With MEAM (force field), we obtain for Al2Co (P-3m1) (remark: doubtful: it relaxed to a cell whose proportions differ from the given one's by over 8%) a min. optical phonon freq. at Γ (imag. as negative) of 232.5 1/cm.

Calculations on Ga3Y (Pm-3m) (under an applied pressure of 10 GPa) with GGA-PBE yield a min. optical phonon freq. at Γ (imag. as negative) of 112.0 1/cm.

With PET-MAD-S 1.6+D3(BJ) (machine-learned potential), we obtain for LiNa3S4 (P-3m1) a min. optical phonon freq. at Γ (imag. as negative) of 60.32 1/cm.

Calculations on GaSc2BBi4 (P3m1) with PET-OMat-S (machine-learned potential) yield a min. optical phonon freq. at Γ (imag. as negative) of -26.34 1/cm.

With GGA-PBE, we obtain for TiHfSrPbO6 (F-43m) (lattice parameters set to BaSrHfTiO6 values) a min. optical phonon freq. at Γ (imag. as negative) of -110.8 1/cm and an average electronic part of the relative permittivity of 6.299.

With GGA-PBE, we obtain for corundum-type In2O3 (R-3c) ((0001) biaxial strain, ε = +2.4%) a min. optical phonon freq. at Γ (imag. as negative) of 113.6 1/cm.

With PBE+D3, we obtain for beta-GaS (P6_3/mmc) (+4.5% biaxial strain parallel to (0001), zero out-of-plane strain) a min. optical phonon freq. at Γ (imag. as negative) of 18.40 1/cm.

Calculations on CdSiMoO6 (P312) with vdW-DF-C09 yield a min. optical phonon freq. at Γ (imag. as negative) of -51.04 1/cm.

With GGA-PBE, we obtain for SnGe3 (P6_3mc) ((0001) biaxial strain, ε = +1%) a min. optical phonon freq. at Γ (imag. as negative) of 37.66 1/cm.

Calculations on NiPtTi2Si2 (P2_1/m) with MACE-MPA-0 (machine-learned potential) yield a min. optical phonon freq. at Γ (imag. as negative) of 96.66 1/cm.

Calculations on W4Cr3 (C2/m) with MACE-MPA-0 (machine-learned potential) yield a min. optical phonon freq. at Γ (imag. as negative) of 128.0 1/cm.

With r²SCAN, we obtain for NiSi3P4 (I-42m) (at 2 GPa) a min. optical phonon freq. at Γ (imag. as negative) of 146.6 1/cm.

Calculations on MoSnS4 (P-6m2) ((0001) biaxial strain, ε = -2%) with PBE+D3(BJ) yield a min. optical phonon freq. at Γ (imag. as negative) of 33.07 1/cm.

With LDA, we obtain for SnSi2 (I-4m2) ((110) biaxial strain, ε = -1.6%) a min. optical phonon freq. at Γ (imag. as negative) of 66.23 1/cm.

With MACE-MPA-0 (machine-learned potential), we obtain for HfEuO2Cl2 (P4mm) a min. optical phonon freq. at Γ (imag. as negative) of -111.2 1/cm.

With PET-OMat-S (machine-learned potential), we obtain for W3ZrSi2Ge2 (Pmm2) (remark: doubtful: it relaxed to a cell whose proportions differ from the given one's by over 8%) a min. optical phonon freq. at Γ (imag. as negative) of 67.40 1/cm.